DFT results

Q: What does the DFT code (rVV10) give for Ag-exchanged B-FER zeolite with 4 Ge?
A: The CO binding energy (BE) is 112 kJ/mol, the CO2 binding energy (BE) is 55.0 kJ/mol, the volumetric mass density is 2.39 g/cc and the diameter of the largest free sphere (Df) is 3.2 Å.